With r2SCAN ΔSCF on r2SCAN+rVV10 geometries, we obtain for a surface Ru atom (bonded to 9 Ru, and to C of the adsorbate; 0.1 Å above the adsorbate-free surface's top heavy atom) beside reacted Mo(C6H6)2 (split into C12H10Mo (on Ru) and 2 × H (on Ru)) on bare Ru(0001) slab (coverage 0.99 per nm²) (remark: its lab check passed, but had no case like this; other products may be lower) a Ru 3d5/2 BE (vs. E_F, one-point calibration to experiment) of 279.65 eV, a ΔE_B(Ru 3d5/2) relative to the substrate line of -0.34 eV, an initial-state contribution to the Ru 3d5/2 core-level shift relative to the substrate peak of -0.27 eV and a Ru 3d5/2 final-state shift vs. the substrate line of -0.07 eV.

Calculations on an O atom (of a hydroxyl; neighbours Zn at 2.01 Å (which has 4 O), Ga at 2.15 Å (5 O), In at 2.30 Å (5 O); H at 0.993 Å; 0.99 Å from the defect) at interstitial H (charge +1; as a hydroxyl; nearest metals Zn at 2.5 Å, Ga at 2.6 Å, Zn at 2.6 Å, In at 2.6 Å and In at 2.8 Å) in amorphous InGaZnO4 with a low mass density of 4.75 g cm⁻³ with HSE06 ΔSCF on r2SCAN geometries (remark: a learned potential made the glass; without the cell's charged background, about 0.2 eV higher per unit of positive charge) yield an O 1s core-level binding energy shift relative to the O average in the defect-free film of 1.97 eV.

With ωB97M-V/SMD//B3LYP-D4 with no outer waters, we obtain for the aqueous species Fe(C4H5NO2)(OH)(H2O)4²⁺ (octahedral, sextet, ligand bound by 1 carbonyl O, protonated at amide N; ligand, in any protonation state: succinimidate) an orbital energy of the HOMO of -10.787 eV, a LUMO level (possibly a diffuse orbital) of -1.666 eV, a ΔG_solv (implicit solvent) of -889.7 kJ/mol and a dipole moment μ about the centre of mass of 19.33 D.

Calculations on Si(OEt)4 adsorbed on bare α-Al2O3(0001) (coverage 0.73 per nm², intact) with HSE06-D3//r2SCAN+rVV10 (remark: not checked against measurements) yield a ΔE_ads (negative means binding) of -2.68 eV.

With harmonic transition-state theory on optB88-vdW//rev-vdW-DF2, we obtain for the elementary step SiHN(C(CH3)(NCH3))(CH3)* → H* + SiN(C(CH3)(NCH3))(CH3)* over Si-terminated RhSi(011) (structure type MnP, b < a < c setting) (remark: the same calculation in rev-vdW-DF2 missed its lab check on barriers) a log10 of the forward rate constant in s⁻¹ at 200 °C of 9.5, a log10 of the forward rate constant in s⁻¹ at 300 °C of 10.2, a log10 of the forward rate constant in s⁻¹ at 400 °C of 10.6 and a log10 of the backward rate constant in site⁻¹ s⁻¹ at 300 °C and unit coverages of 9.5.

With DFT-HSE06, we obtain for Ga2LaNi (space group Cmmm, No. 65) (r2SCAN structure, axes a < c < b) a specific Sharvin conductance, (111) plane of 0.674 ×10¹⁵ S/m².

Calculations on BCl3 adsorbed on single-layer MoS2 without a substrate (coverage 0.72 per nm², intact) with rev-vdW-DF2//r2SCAN+rVV10 (remark: not checked against measurements) yield a ΔE_ads (negative means binding) of -0.35 eV.

Calculations on gaseous ZrH2F2⁺ (doublet, rearranged, cation of: difluorodihydridozirconium) with ωB97X-D3(BJ) yield a stockholder (Hirshfeld) charge on Zr of 1.23 e, a minimum Hirshfeld atomic charge q(H) of 0.09 e, a most positive stockholder (Hirshfeld) charge of any H atom of 0.10 e, a Hirshfeld atomic charge of each F of -0.21 e, a spin population (Hirshfeld) of the zirconium atom of 0.89 and a Hirshfeld spin population ρ_spin of each H of 0.04.

With RPBE, we obtain for Rh self-diffusion in bulk Rh (remark: the same calculation in r2SCAN missed its lab check) a sum of migration energy and any defect formation energy of 3.44 eV.

Calculations on the vacancy-Al pair (Va_N–Al_Si) in N2OSi2 (space group Cmc21, No. 36) (charge +1, spin 1/2, about C1 symmetry, nucleus: Si with 1 O at 1.59 Å and 2 N at 1.69 to 1.70 Å, with the most spin) with PBEsol on HSE06 geometries (remark: this charge is never the stable one; not fully relaxed) yield a site spin magnetisation (Voronoi-cell integration) of 0.322 electrons.

Calculations on an F atom (bonded to Hf of the surface; accepting an H bond from O) of reacted HF (split into F (on Hf) and H (on O)) on monoclinic HfO2(-111) hydroxylated to 2.3 bridged and 2.3 terminal OH groups/nm² (coverage 0.76 per nm²) with r2SCAN+rVV10 (remark: other products may be lower) yield an adsorbate–surface F–Hf bond length of 2.02 Å, a H-bond distance as acceptor, measured to the H on the donor O of 1.74 Å and a height along the surface normal, measured from the adsorbate-free slab's topmost heavy atom of 0.0 Å.

Calculations on SiI3CH3* on Cu(111) with rev-vdW-DF2 yield a d_min(I–Cu), adsorbate I to surface Cu of 2.88 Å, a C–H bond length in the adsorbate of 1.10 Å, a C–Si bond length in the adsorbate of 1.88 Å and a longest Si-I bond length in the adsorbate of 2.52 Å.